Computed values

[DFT-HSE06] H interstitial near the interfaces of ZrO2 on SiO2 on Si(001), 1.4 Å into the amorphous ZrO2 from interface 3, the second interface of SiO2 with ZrO2, bonded to 1 O at charge +1, bonded to 2 Zr at charge -1 (remark: one site in one model; the H stays a proton, with its electrons on the stack's own atoms; this method missed its lab check): isotropic Zr-91 hyperfine coupling of the atom with the most spin (charge state 0) = 4.3 MHz